DFT-HSE06 run on Si-I, silicon vacancy neighboring a substitutional tin dopant (V_{Si}–Sn_{Si}), in its lowest form at each charge (remark: the spin is unsure) finished: relaxation volume ΔV_rel of the 0 charge state = -10.9 Å3, strain derivative of the formation energy in charge state 0 under tensile biaxial strain in the (001) plane = 84 meV/%, rate of change of the formation energy with uniaxial-stress tensile strain along [110], q = 0, lowest value over orientations = -24 meV/%, maximum ∂E_form/∂ε over orientations, uniaxial tension along [110] with lateral relaxation, charge state 0 = 103 meV/%
DFT-HSE06 run on HfO2 (space group Pca21), interstitial H next to interstitial O, in its lowest form at each charge (remark: not checked against measurements) finished: V_rel (q = +1, EF = VBM) = 8.7 Å3, defect relaxation volume in charge state +1 at EF = E_CBM = 10.1 Å3, formation energy shift per percent of tensile biaxial (001) strain, q = +1, at EF = EV = -86 meV/%, ∂E_form/∂ε for [100] uniaxial loading with free lateral relaxation, tensile strain positive, charge +1, Fermi energy at the VBM = -54 meV/%
DD-r²SCAN run on α-Al₂O₃, chlorine on the oxygen site (Cl_{O}), in its lowest form at each charge (remark: not checked against measurements) finished: V_rel (q = +1, EF = VBM) = 11.4 Å3, defect relaxation volume in charge state +1 at EF = E_CBM = 19.4 Å3, formation energy shift per percent of tensile biaxial (001) strain, q = +1, at EF = EV = -213 meV/%, strain derivative of the defect formation energy for uniaxial stress along [100] (tensile strain positive), charge state +1, EF at the VBM, minimum over defect orientations = -93 meV/%, formation energy change per unit tensile strain under [100] uniaxial stress, highest value over orientations, q = +1, EF at the valence band maximum = -66 meV/%
DFT-r2SCAN run on wurtzite GaN, fluorine interstitial neighboring magnesium on the gallium site (Fᵢ–Mg_{Ga}), in its lowest form at each charge (remark: not checked against measurements) finished: relaxation volume ΔV_rel of the 0 charge state = 12.5 Å3, strain derivative of the formation energy in charge state 0 under tensile biaxial strain in the (001) plane = -158 meV/%, rate of change of the formation energy with uniaxial-stress tensile strain along [100], q = 0, lowest value over orientations = -60 meV/%, maximum ∂E_form/∂ε over orientations, uniaxial tension along [100] with lateral relaxation, charge state 0 = -41 meV/%